DFT results

- amorphous SiO2 with a surface OH density of 4.1 nm⁻², band of the antisymmetric N-C stretch of CH3 bonded to N (mixed with the rock of CH3 bonded to N; one mode per cell) at the reacting site before the step O-H* + (O)2Hf(C5H5)(NMe2)* → (O)3Hf(C5H5)* + HNMe2 (earlier: HfCp(NMe2)3 binds at O-H and loses NMe2 as HNMe2, then the grafted group loses NMe2 as HNMe2 to another O-H), 1.5 nm² supercell: PBEsol (remark: not checked against measurements; one small patch, and a learned potential made the glass) infrared intensity per cell for polarization perpendicular to the surface 2.5 km/mol
- amorphous InGaZnO4 with a surface OH density of 6.9 nm⁻², band of the rock of CH3 bonded to C (mixed with the rock of CH2 bonded to C and N; the higher in wavenumber of 2 such; one mode per cell) at the reacting site before the step O-SiH2(NEt2)* + H2O → O-SiH2(OH)* + HNEt2 (earlier: SiH2(NEt2)2 binds at O-H and loses NEt2 as HNEt2), 1.2 nm² supercell: PBEsol (remark: not checked against measurements; one small patch, and a learned potential made the glass; rough, from few k-points) in-plane IR intensity per cell (x + y) 5.1 km/mol
- β-Si3N4(0001) functionalized with NH2 at 6.0/nm² and NH at 6.0/nm², band of the N-H stretch of hydrogen-bonded NH2 bonded to Si (the higher in wavenumber of 2 such; one mode per cell) at the reacting site before the step N-H* + N-Hf(NH2)3* → (N)2Hf(NH2)2* + NH3 (earlier: HfCl4 binds at N-H and loses Cl as HCl, then NH3 replaces the grafted group's Cl with NH2, releasing HCl (three times)), 1.5 nm² supercell: PBEsol (remark: not checked against measurements) infrared intensity per cell for polarization perpendicular to the surface 64 km/mol
- hydrogen-terminated silicon (100)-(2×1) with one hydrogen atom at each end of every dimer, band of the bend of CH bonded to two C and Hf (mixed with the C-C stretch of CH bonded to two C and Hf; the 2nd highest in wavenumber of 6 such; 3 modes per cell) at the reacting site after the step Si-H* + Hf(MeCp)2Me(OMe) → Si-Hf(MeCp)2(OMe)* + CH4, 1.2 nm² supercell: rev-vdW-DF2 (remark: not checked against measurements; the product may have lower forms) infrared intensity per cell for polarization perpendicular to the surface 0.5 km/mol